ThZn4Ga3 [P4/mmm] by r2SCAN -> ρ × λ (worst axis) 33.7 ×10⁻¹⁶ Ω m²
Tl3Hg2Cl7 [I4/mmm] by HSE06 -> computed VBM–CBM gap 1.61 eV